DFT results

Ca<sub>2</sub>NCl (space group R-3m) | PET-OMat-S (machine-learned potential) (remark: without LO-TO splitting) | highest-frequency Γ mode without LO–TO splitting 404 cm-1
IrSn2 (space group Fm-3m), -1.5% biaxial strain in the (110) plane | r2SCAN | density of states within about 0.2 eV of the Fermi energy 0.393 states/eV per atom | average Fermi velocity 7.970 10⁵ m/s | elastic strain energy 4.060 meV/atom | average of the two in-plane principal stresses (tension taken as positive) -2.348 GPa
CrB-type NbB (space group Cmcm) | PBEsol+DMFT | maximum dynamically screened moment of a d shell in the paramagnetic state 0.000 μ_B | largest instantaneous d-shell magnetic moment 1.683 μ_B | quasiparticle mass renormalization 1.069
Rb<sub>3</sub>CrTe<sub>4</sub> (space group I-43m) | WC | magnetization M 0.13 Bohr magnetons per atom